Simulation summary

NaSr7Cu4(AsO4)7(SO4) (space group Pm) by r2SCAN+U => density 4.13 g/cm³
monoclinic S2 Se14 Tl1 V8 (space group Pm) by r2SCAN => density 4.57 g/cm³, energy above competing phases 31 meV/atom, cohesive energy 4.08 eV/atom, states at Fermi level 0.23 per eV per atom
triclinic Al1 Co8 O51 Si16 Tc1 Ti3 (space group P1) by r2SCAN+U+rVV10 => density 2.81 g/cm³, energy above competing phases 94 meV/atom
monoclinic Mn3 O8 Te2 (space group C2) by r2SCAN+U+rVV10 => density 5.18 g/cm³
cubic Ca15 Hg1 O16 (space group Im-3m) by r2SCAN => density 3.98 g/cm³, energy above competing phases 16 meV/atom, cohesive energy 5.45 eV/atom
hexagonal Mo2N (dimolybdenum nitride) (space group P6_3/mmc) by r2SCAN => density 9.48 g/cm³, energy above competing phases 19 meV/atom, cohesive energy 5.69 eV/atom, states at Fermi level 0.80 per eV per atom; vs measured: Mo2N (cubic, Fm-3m): density 9.46 g/cm³ (298 K)
cubic Mn1 Rh2 Zn1 (space group Fm-3m) by r2SCAN => density 10.01 g/cm³, energy above competing phases -25 meV/atom, cohesive energy 4.36 eV/atom, states at Fermi level 0.60 per eV per atom
hexagonal Li4 Mg1 N2 (space group P6_3mc) by r2SCAN => density 2.06 g/cm³, energy above competing phases 19 meV/atom, cohesive energy 3.08 eV/atom